Formula & Case & Method & Remark & log10 of the forward rate coefficient in s⁻¹ per surface site at 200 °C, for unit coverages of the reactants & log10 of the forward rate coefficient in s⁻¹ per surface site at 300 °C, for unit coverages of the reactants & log10 of the forward rate coefficient in s⁻¹ per surface site at 400 °C, for unit coverages of the reactants \\
\hline
reaction Mo(PhEt)2* + O* → Mo(PhEt)* + cyclo[C(CH2CH3)CHCH(O)CHCHCH]* on Mo(111) & PhEt: ethylbenzene & harmonic transition-state theory on rev-vdW-DF2 & this method missed its lab check on barriers; an adsorbate's ring lies on the surface, and has nearly left its metal; the barrier may be far too high, as the path may not begin at the reactant's lowest pose; only an estimate, as no saddle converged & 6.5 & 7.6 & 8.3 \\